First-principles data

Compound & Theory & Remark & Result \\
\hline
Ca$_4$Bi$_2$O(001) (I4/mmm) on Ba$_4$As$_2$O(001) (I4/mmm) & r2SCAN+rVV10 & - & work of separation 0.50 J/m²; shortest distance across 3.08 Å; interface dipole 1.84 eV \\
AgAlSe$_2$(103) (I$\bar{4}$2d) on AgGaSe$_2$(103) (I$\bar{4}$2d), coincidence cell 4 & r2SCAN+rVV10 & - & work of separation 1.35 J/m²; shortest distance across 2.38 Å; interface dipole 0.58 eV \\
La(111) (Fm$\bar{3}$m) on YCu$_5$(0001) (P6/mmm) & r2SCAN+rVV10 & - & work of separation 2.68 J/m²; shortest distance across 2.75 Å; contact potential -1.23 eV \\
VH$_2$(111) (Fm$\bar{3}$m) on InSe(0001) (R3m) & r2SCAN+rVV10 & this method failed a lab check: work of separation & work of separation 0.33 J/m² \\